formula, system, method, shortest adsorbate–surface N–Pd distance [Å]
NO adsorbate on the clean (111) surface of palladium, "coverage 0.95 per nm², intact", RPBE, 2.04